The band of the scissor of NH2 bonded to Si (3 modes per cell) at the reacting site before the step N-H* + Ru(EtCp)(dmpd) → N-Ru(EtCp)* + Hdmpd (dmpd = 2,4-dimethylpentadienyl) on β-Si3N4(0001) with NH2 and NH coverages of 6.0 and 6.0 nm⁻² (1.5 nm² cell) was studied in GGA-PBEsol (remark: not checked against measurements), where its infrared intensity per cell for polarization perpendicular to the surface equals 88 km/mol.
AbA BcB-stacked Janus bilayer MoSSe (S-Mo-Se/Se-Mo-S) (under a vertical pressure of 1 GPa, sites lettered from the bottom, anions in capitals) was studied in rev-vdW-DF2 with spin-orbit coupling (remark: not checked against measurements), where its EVB(K) − E_(VB−1)(K) equals 63 meV and its interlayer electrostatic potential difference (top minus bottom, averaged over each layer's atoms) equals -47.7 mV.
Within r²SCAN+rVV10, the band of the O-H stretch of weakly hydrogen-bonded OH bonded to Ga and In (one mode per cell) at the reacting site after the step O-Si(SiCl3)Cl2* + H2O → O-Si(SiCl3)Cl(OH)* + HCl (earlier: Si2Cl6 binds at O-H and loses Cl as HCl; SiCl3 = trichlorosilyl) on a-InGaZnO4 (6.9 OH/nm²) (1.2 nm² cell) (remark: one small patch, and a learned potential made the glass; the product may have lower forms) is found to have a mean bond distance of the stretching bonds of 0.967 angstrom, a bond-projected interatomic force constant in Cartesian coordinates of 47.2 eV/Å² and a dHB(H···Cl) of 2.54 angstrom.
Ga-doped Σ3 (112)[1-10] symmetric tilt grain boundary of fcc Al (one solute atom per 0.78 nm²) was studied in r²SCAN (remark: only its sign was checked against measurements), where its Rice-Wang strengthening energy per solute atom (positive = strengthening, negative = embrittling), solute in its most stable site on either fracture surface equals -0.27 eV and its change in work of separation per unit area (solute at its most stable site on either fracture surface) equals -0.06 J/m².
An O atom (neighbours Zn at 2.02 Å (which has 4 O), In at 2.12 Å (5 O), Zn at 2.16 Å (5 O), In at 2.19 Å (4 O); 2.85 Å from the defect) at an O vacancy (charge 0; the missing O was bonded to 2 In and 1 Zn; nearest metals Zn at 1.6 Å, In at 1.7 Å, In at 1.8 Å, In at 3.3 Å and Zn at 3.6 Å) in amorphous In-Zn oxide (In:Zn = 1:2) was studied in r²SCAN (remark: such values missed their lab check; a learned potential made the glass), where its ¹⁷O C_Q equals 3.14 MHz and its EFG asymmetry parameter η equals 0.11.
N(O) substitutional point defect at the 180° domain wall with (010) wall plane in FE orthorhombic Pca2_1 Hf0.5Zr0.5O2 (with the tetragonal pattern kept and the polar layers in register, cations ordered in planes that alternate along c, at -2% biaxial strain across the polar axis, charge -1, defect at (0.25, 0.75, 0.25) of the non-polar parent's cell, 3-fold O site, one defect per 53 Å² of wall, wall moving with oxygen staying in its cation tetrahedron) was studied in HSE06 on r²SCAN+rVV10 geometries (remark: not checked against measurements; uncorrected for its images' field, which can attract the wall), where its overall barrier to wall passage through the defect, lower-barrier direction equals 0.590 eV and its highest overall energy barrier for domain-wall motion past the defect in the harder direction equals 0.624 eV.
Within r²SCAN, a defect pair of an O self-interstitial and H at an interstitial site in C-type Y2O3 (charge +1, C1 symmetry, atom: the defect's H, with 1 O and 3 Y as neighbours) (remark: the structure may be metastable in r2SCAN) is found to have a highest single-atom vibrational wavenumber with all other atoms frozen of 3219 cm-1, a single-atom vibrational frequency along the axis of intermediate stiffness with all other atoms frozen of 945 cm-1 and a ν̃_E (softest axis, all other atoms fixed) of 814 cm-1.
Within GGA-PBEsol, Ag diffusion along the coincidence interface of Cu(111) with N-terminated wurtzite AlN(000-1) (matched at 13:9 surface cells, rotated by 13.9°, AlN strained by -2.2% and -2.2%) (remark: the same calculation in r2SCAN missed its lab check; an idealized interface; the cell's two interfaces act on each other across the thin layer) is found to have a total activation energy for diffusion along [-101] of 0.91 eV, a total activation energy for diffusion along [1-21] of 0.91 eV, a change in diffusion activation energy from bulk to boundary (direction of lowest activation energy) of -1.01 eV and an Ea,gb(min) − Ea,bulk + ΔE_seg of -1.43 eV.
one W interstitial in FSG (SiOF) with 7% F (charge 0, mean over cells' lowest sites) was studied in r²SCAN (remark: not checked against measurements; the glass is a bond-switching model), where its E_sol (ref. bulk W) equals 6.05 eV and its solution energy relative to a free W atom equals -1.88 eV.
The reaction I(g) → I(surface) on I/Ir(100) with 10.2 I atoms nm⁻² adsorbed on the originally clean surface (1.18 nm² cell) was studied in rev-vdW-DF2//r²SCAN+rVV10 (remark: r2SCAN+rVV10 missed its lab check; a rebuilt layer, which a real surface needn't reach), where its mean ΔE_rxn from zero up to this coverage equals -2.46 eV.
The reaction Ni(CO)2* → Ni(CO)2(g) at the added Ni atom (originally bonded to 3 Ni) on Ni(111) with an adatom (1.30 nm² cell) was studied in rev-vdW-DF2//r²SCAN+rVV10 (remark: not checked against measurements), where its desorption energy of the volatile etch product equals 2.81 eV.
Within ωB97M-V/SMD//B3LYP-D4, the first transition state in the aqueous cleavage of the Si-O bond of Si(OH)3-OSi(CH3)3 (a cluster model of a silylated oxide or low-k film) by HF (3 further explicit waters, etchant at 1 mol/L, associative path; at this point: Si-F forms and 2 H transfers) is found to have a Si(central)–O(leaving) Wiberg index of 0.70, a central Si atomic charge (IAO) of 1.89 e, a q_IAO(leaving O) of -1.01 e and a WBI(Si–F, forming) of 0.36.
the aqueous cleavage of the Si-Ge bond of SiH(GeH3)(OH)-GeH3 (a cluster model of SiGe) by water (helped by H3PO4) (3 further explicit waters, etchant at 1 mol/L, direct path with no adduct) was studied in ωB97M-V/C-PCM//B3LYP-D4 (remark: this method missed its lab check; ωB97M-V's barriers for Ge and SiGe are far above those from measured etch rates), where its Δ‡G at 25 °C (greatest increase from the reactants or any preceding local minimum) equals 101.6 kJ mol⁻¹ and its log10 of the reaction rate per bond in 1/s from the Eyring equation at 25 °C with 1 M etchant equals -5.0.
Within GGA-PBEsol, the band of the O-H stretch of weakly hydrogen-bonded OH bonded to two Hf (the lower in wavenumber of 2 such; one mode per cell) at the reacting site after the step O-H* + HfCl4 → O-HfCl3* + HCl on a-HfO2 (6.7 OH/nm²) (1.2 nm² cell) (remark: not checked against measurements; one small patch, and a learned potential made the glass; the product may have lower forms) is found to have an infrared intensity per cell for polarization perpendicular to the surface of 100 km/mol.
An O atom (bonded to 3 Ga; 3.56 Å from the defect) at an O vacancy with one H 2.9 Å away (charge -1; as H on metal; the missing O was bonded to 4 Ga; the metals nearest to the vacant site are Ga at 1.4 Å, Ga at 1.5 Å, Ga at 2.4 Å, Ga at 3.5 Å and Ga at 3.8 Å) in amorphous In-Ga oxide (In:Ga = 1:5) was studied in r²SCAN (remark: such values missed their lab check; a learned potential made the glass; metals trap two of the electrons, and in HSE06 such forms are almost never as stable as charge +1), where its ¹⁷O C_Q equals 3.23 MHz and its EFG asymmetry parameter η equals 0.88.
inward hopping of S at the Si termination of IrSi(011) (axes b < a < c, 1.3 S atoms/nm², from its most stable site on the surface to that up to 2.15 Å deep) was studied in rev-vdW-DF2 (remark: not checked against measurements; a whole plane shifted sideways, so it may depend on the slab's size; a lower route may have been missed; the saddle leads to a state with a displaced host atom), where its zero-point-exclusive overall barrier height equals 4.24 eV, its shift in activation energy due to zero-point vibrations equals -0.01 eV and its attempt frequency ν0 (T = 300 °C) equals 3.9e+12 s⁻¹.